First-principles data

Formula	Space group	Theory	DOS near E<sub>F</sub> (about ±0.2 eV) [states/eV per atom]
Si<sub>5</sub>C<sub>3</sub>Ge<sub>2</sub>	I-4m2	DFT (r2SCAN)	0.192